PBEsol + non-self-consistent spin-orbit coupling on rescaled r2SCAN geometries gives a freestanding [110]-oriented nanowire, 0.42 nm in diameter, of Mo (space group Im-3m) (4 atoms in one repeat length) a density of states at the Fermi level of 0.978 states/(eV atom). HSE06 on r2SCAN geometries gives a Ga atom (neighbours O at 1.87, 1.96, 1.97, 1.98 and 2.05 Å; nearest metal In at 3.04 Å; 3.98 Å from the defect) at an O vacancy (charge +2; the missing O was bonded to 4 In; nearest metals In at 2.0 Å, In at 2.3 Å, In at 2.3 Å, In at 2.4 Å and Ga at 3.8 Å) in amorphous indium gallium zinc oxide with an atomic ratio of In:Ga:Zn = 2:3:1 (remark: such values missed their lab check; a learned potential made the glass; includes a lasting rearrangement of the glass) a quadrupole coupling C_Q of ⁷¹Ga of 14.4 MHz and a field-gradient asymmetry η of 0.33.